DFT results

* CsCu3Se2 (C2/c): hybrid DFT (HSE06) net moment 0.00 μB/atom
* monoclinic CuMnP2O7 (C2, monoclinic): r²SCAN+U energy of formation -2.16 eV/atom
* rhombohedral Ba2LaTaO6 (R-3, rhombohedral): hybrid DFT (HSE06) calculated band gap 5.17 eV
* Fr2NbOF5 (I4mm): DD-r²SCANH with spin-orbit coupling excess of the least direct gap over the band gap by DD-r2SCANH 0.00 eV